At the DFT (LDA) level, ScB2As3 (P-3m1) (at 4.5 GPa) shows a calculated band gap of 0.00 eV.